Calculated properties

| crystal | space group | system | method | remark | result |
|---|---|---|---|---|---|
| PbTiSr2O6 | P4/mmm | at 5 GPa | GGA-PBEsol | - | volume 13.0 Å³ per atom |
| tetragonal TiPbO3 | P4mm | at 8 GPa | GGA-PBEsol | doubtful | electron effective mass 0.67 electron masses |
| Mg2Zn3S4Se | R3m | - | GGA-PBE | - | electron effective mass 0.18 electron masses |
| YScN2 | P-4m2 | - | MACE-MPA-0+D3(BJ) (machine-learned potential) | - | formation energy -1.64 eV per atom |
| orthorhombic tridymite (SiO2) | C2221 | -0.75% biaxial strain in the (001) plane | non-SCC DFTB (tight binding) | - | energy relative to the unstrained cell 0.355 meV/atom; mean in-plane stress, positive in tension -0.549 GPa |
| ZnAl | P4/mmm | - | r²SCAN | - | calculated band gap 0.00 eV |
| TiZrHfSiO8 | I-4m2 | +2% biaxial strain in the (110) plane, other dimensions held | HSE03 | - | calculated smallest direct gap 4.876 eV |
| Al2GaYN4 | Pmm2 | - | GGA-PBEsol | - | formation energy -1.01 eV per atom |
| YTaPt2 | Amm2 | - | SCAN | doubtful: it includes the strain energy of another functional's geometry | formation energy -0.99 eV per atom |
| SnK2Cl6 | Fm-3m | - | HSE06@PBE | - | calculated smallest direct gap 3.623 eV |
| Si2GeC | P63mc | +4.5% biaxial strain in the (0001) plane, other dimensions held | LDA | - | density of states at the Fermi level 0.172 states/eV per atom; energy relative to the unstrained cell 43.12 meV/atom; mean in-plane stress, positive in tension 9.686 GPa |
| PbGeSi4N8 | F-43m | - | revPBE | doubtful | hole mass (harmonic mean over directions) 0.816 m_e |